Simulation summary

Rh (metallic rhodium) (Fm-3m), Ni impurity on the (111) surface, Ni substituting for a mid-terrace surface Rh atom on unreconstructed vicinal (332), close-packed B-type steps (triangular microfacet), terrace width 12.3 Å, one Ni per 8.0 Å of step by DFT (PBEsol) → μ(Ni) 0.0 Bohr magnetons